DFT results

LAK on r2SCAN geometries predicts that a Ga atom (with a share of the trapped electrons; neighbours O at 1.84, 1.89 and 1.92 Å; nearest metal In at 2.62 Å; 3.68 Å from the defect) at interstitial H (charge -1; as a hydroxyl; nearest metals Ga at 2.4 Å, Zn at 2.5 Å, In at 2.5 Å, Zn at 3.0 Å and In at 3.0 Å) in low-density amorphous InGaZnO4 (4.75 g/cm³) (remark: such values missed their lab check; a learned potential made the glass; it may ionize in a larger cell; metals trap two of the electrons, and in HSE06 such forms are almost never as stable as charge +1) has a quadrupole coupling C_Q of ⁷¹Ga of 18.2 MHz and a field-gradient asymmetry η of 0.57.